DFT results

When Ag(111) is calculated with r2SCAN+rVV10, the εd (surface-layer Ag, EF = 0) is -4.45 eV.